Simulation summary

monoclinic CuIr2Rh2 (Cm), at a pressure of 20 GPa by PBEsol (remark: without LO-TO splitting) -> highest phonon wavenumber at q = 0 (without LO–TO splitting) 263 1/cm